First-principles data

We ran r2SCAN+rVV10 on Liᵢ in orthorhombic Sc₂TeSe₂ (Fddd, No. 70) (remark: may include the filling of a band) and found that its single-atom lithium binding energy in the host is 1.45 eV and its voltage on addition of one Li atom is 1.45 V.

We ran r²SCAN on Liᵢ in trigonal lithium strontium germanate (Li₂SrGeO₄) (P3₁21, No. 152) and found that its single-atom lithium binding energy in the host is -1.10 eV, its voltage on addition of one Li atom is -1.10 V, its ΔV on adding one Li atom is 9.0 Å^3, its change in total magnetization of the cell upon insertion of one Li atom is 1 Bohr magnetons and its onset potential for lithium insertion is -1.10 V.

When Liᵢ in triclinic V₂Mo₂O₁₁ (P1̄, No. 2) is calculated with r²SCAN (remark: may include the filling of a band), the single-atom lithium binding energy in the host is 3.45 eV and the voltage on addition of one Li atom is 3.45 V.

When Liᵢ in orthorhombic FeB₄O₇ (Fdd2, No. 43) is calculated with r2SCAN+U, the single-atom lithium binding energy in the host is -0.74 eV, the voltage on addition of one Li atom is -0.74 V, the ΔV on adding one Li atom is 5.2 Å^3 and the change in total magnetization of the cell upon insertion of one Li atom is -1 Bohr magnetons.

We ran r²SCAN on Liᵢ in rhombohedral NaSr₃SbO₆ (R3̄c, No. 167) and found that its single-atom lithium binding energy in the host is -1.93 eV, its voltage on addition of one Li atom is -1.93 V, its ΔV on adding one Li atom is 10.0 Å^3 and its change in total magnetization of the cell upon insertion of one Li atom is 0.96 Bohr magnetons.